First-principles data

When the etch step (*O)2SiF2 + HF(g) + HF(g) → (*O)SiF3 + *OH + HF(g) (HF breaking the Si-O back bond, with a second HF as the proton's relay; once the site has reacted with 1 HF) on α-quartz SiO2(10-10) with 7.6 vicinal silanols per nm² (1.31 nm² cell) is calculated with rev-vdW-DF2//r²SCAN+rVV10 (remark: not checked against measurements; a better way to the gas may need less), the desorption energy of the gas-phase product is 0.25 eV.
We ran r²SCAN+rVV10 on the etch step (*Si)2SnF2 → the surface without it + SnF2(g) (SnF2 leaving; once the site has reacted with 1 F2; Sn in place of the reacting Si atom) on F-terminated Si(100)-(2×1) (one F per dimer atom) (1.18 nm² surface cell) (remark: this method missed its lab check on desorption; the product is barely a minimum) and found that its desorption energy of the gas-phase product is 0.81 eV.
We ran HSE06-D3(BJ)//r²SCAN+rVV10 on the etch step *Hf + *OH + HCl(g) → *Hf-Cl + H2O(g) (HCl turning OH into H2O) on amorphous HfO2 with 6.7 OH per nm² (1.19 nm² cell) (remark: not checked against measurements; a better way to the gas may need less; one patch of a glass that a learned potential made) and found that its product desorption energy is 1.06 eV.